{"formula": "HfCrAlC", "sg": "P-6m2, #187", "case": "Al_i^×, supercell size: 32 atoms, reference: pure elements", "xc": "r²SCAN", "E_f [eV]": 0.8}
{"formula": "TbNiSb2", "sg": "P4/nmm, #129", "case": "(100)-oriented surface, 8.6 Å slab", "xc": "PBEsol", "work function φ [eV]": 3.9}
{"formula": "Rh4Co4Hg4Al3Ga", "sg": "P-43m, #215", "xc": "MACE-MPA-0 (machine-learned potential)", "bulk modulus K [GPa]": 166}
{"formula": "Ti2TaC2N", "sg": "P-3m1", "xc": "r²SCAN", "formation energy from the elements [eV atom⁻¹]": -1.3}
{"formula": "PbZrO3", "sg": "R-3", "xc": "TM", "me* [m0]": 0.95}
{"formula": "LaVN2", "sg": "P3121", "xc": "HSE12s", "computed VBM–CBM gap [eV]": 0.0}
{"formula": "Al5PSb4", "sg": "R3m, #160", "xc": "PET-OMAD-S+D3(BJ) (machine-learned potential)", "formation energy from the elements [eV atom⁻¹]": -0.1}
{"formula": "ZrPd2Si2", "sg": "I4/mmm", "case": "As substituting for Si, 1 in 10", "xc": "r²SCAN", "mean density of states in a window of roughly ±0.4 eV centred on EF [states/eV per atom]": 0.460}
{"formula": "Li2Mg3CdSc2Te8", "sg": "C2", "xc": "LDA", "remark": "doubtful", "harmonic mean of the directional hole effective masses [m0]": 0.927}
{"formula": "HfPt3Pd4", "sg": "Immm", "case": "(010) surface, 4.0 Å film", "xc": "r²SCAN", "γ_surf [J/m²]": 2.0}
{"formula": "Cu2CrSe4", "sg": "I-42m", "case": "sheet, 2 layers", "xc": "rVV10", "E_vac − E_VBM [eV]": 5.0}
{"formula": "Sc4TeSe5", "sg": "C2, #5", "xc": "r²SCAN", "remark": "doubtful", "me* [m0]": 1.23}
{"formula": "scheelite-type europium(II) molybdate", "xc": "r²SCAN", "maximum spin magnetic moment on a single atom [Bohr magnetons]": 6.638}
{"formula": "Ge5Si", "sg": "P21, #4", "case": "(100)-oriented surface, 11.8 Å slab, dangling bonds saturated with H", "xc": "r²SCAN", "electron affinity [eV]": 3.8}
{"formula": "TiTaNb2N4", "sg": "P4mm, #99", "xc": "PBEsol", "mean density of states in a window of roughly ±0.2 eV centred on EF [states/eV per atom]": 0.435, "Hill shear modulus [GPa]": 156.5, "Young's modulus E in the Hill approximation [GPa]": 404.9, "elastic tensor component C11 [GPa]": 536.5, "elastic tensor component C12 [GPa]": 298.8, "elastic tensor component C13 [GPa]": 184.3}
{"formula": "Sc2InN3", "sg": "Pmmn", "case": "(001) surface, 9.6 Å film", "xc": "HSE12", "computed minimum vertical band gap [eV]": 0.874}
{"formula": "CaLa3Ti4O12", "sg": "Pm, #6", "case": "S_O (site 7 of 8), 1 out of 24", "xc": "AM05", "remark": "doubtful: it includes the strain energy of another functional's geometry", "ΔE_sub [eV]": 4.6}
{"formula": "Al5P2As2Sb", "sg": "R3m, #160", "case": "(11-20)-oriented surface, 4.0 Å slab", "xc": "HSE06", "computed minimum vertical band gap [eV]": 2.639}
{"formula": "CdHgSe2", "sg": "P1, #1", "case": "Al_Hg (site 1 of 2), 1 out of 8", "xc": "HSE06", "computed maximum gap around the Fermi energy [eV]": 0.663, "computed energy gap between occupied and unoccupied states [eV]": 0.000}
{"formula": "Nb4AlGeC2", "sg": "P-6m2", "xc": "PBEsol", "mean density of states in a window of roughly ±0.4 eV centred on EF [states/eV per atom]": 0.415}
{"formula": "YSiTe3", "sg": "P-31m, #162", "xc": "LDA+SOC", "computed minimum vertical band gap [eV]": 0.799}
{"formula": "Mg4Zr3TiO12", "sg": "P-1", "xc": "HSE06", "me* [m0]": 1.22}
{"formula": "Ga4Al4As6BiSb", "sg": "Pm", "xc": "PBEsol+D3(BJ)", "remark": "doubtful: it includes the strain energy of another functional's geometry", "energy relative to the composition-weighted average of Ga2Al2As3Sb and Ga2Al2As3Bi in their R3m forms [meV/atom]": 0.906}
{"formula": "SnPt3S8", "sg": "P2/m, #10", "xc": "r²SCAN", "remark": "doubtful: it includes the strain energy of another functional's geometry", "formation energy from the elements [eV atom⁻¹]": -0.5}